formula  case  functional  remark  adsorption energy before reaction (negative if bound) [eV]  reaction energy (from the separated reactants to the separated products) [eV]  reaction energy (from the separated reactants to the adsorbed products, before desorption) [eV]  desorption energy of the gaseous product [eV]
α-cristobalite SiO<sub>2</sub>(101) with 4.9 single Si-OH groups per nm²  reaction O-H* + SiH4 → O-SiH3* + H2 (first ligand exchange), 1.63 nm² cell  ωB97M-V//r²SCAN+rVV10  not checked against measurements  -0.24  -0.88  -0.94  0.06
Si(111) capped by a monolayer of H, one on each topmost Si  etch step (*Si)3SiH + H2O(g) → (*Si)3Si(OH) + H2(g) (H2O replacing H), 1.15 nm² cell  rev-vdW-DF2//r²SCAN+rVV10  not checked against measurements  -0.10  -0.59  -0.63  0.05